Calculations on neutral antisite Te on the Zn sublattice (Te_Zn) (next to 1 Se and 3 Te) in Cd3Zn3SeTe5 [#156] (36-atom supercell) with vdW-DF yield a calculated maximum bandgap in the neighbourhood of the Fermi energy of 0.325 eV and a calculated E_LUMO − E_HOMO of 0.325 eV. With HSE06, we obtain for the (11-20) surface of KZnP [P63/mmc] (6.1 Å film) an electron affinity χ of 2.58 eV. With PBEsol, we obtain for Ni5S8 [#12] a D(E) averaged from about 0.4 eV below to about 0.4 eV above EF of 0.585 states/eV per atom. Calculations on the (010) face of CsPbAs [#160] (10.9 Å thick film) with r2SCAN yield an electron affinity χ of 2.37 eV. With r2SCAN+rVV10, we obtain for the (100) surface of MgSc2Sn2 [P4/mbm] (3.7 Å film) a WF of 3.88 eV. With HSE12s+SOC, we obtain for the (100) face of BaCuBSe3 [#12] (15.4 Å thick film) (remark: doubtful: the cells may differ in a second way, such as a distortion that only some of them made, so their differences needn't come from the stated change) an ionization energy of 4.47 eV. Calculations on a neutral Zn vacancy in YSc2Zn [P4mm] (32-atom cell, from the pure elements) with HSE06 (remark: doubtful: it includes the strain energy of another functional's geometry) yield a formation energy of 1.59 eV. Calculations on the (101) face of MnFe2Ni3 [#129] (9.9 Å thick film) with r2SCAN yield a surface energy γ of 2.41 J/m². Calculations on the (0001) face of BiAs3 [#166] (3.7 Å thick film) with r2SCAN yield an electron affinity χ of 4.09 eV. Calculations on HfZr2Ag [#123] with SCAN+rVV10 (remark: doubtful: it includes the strain energy of another functional's geometry) yield a formation energy of -0.11 eV atom⁻¹. Calculations on the (001) face of LiUN2 [#141] (11.0 Å thick film) with r2SCAN yield an ionization energy of 2.08 eV. Calculations on Tl6Cd2BiSb [#6] with HSE06 yield a volume per atom of 29.4 Å3/atom.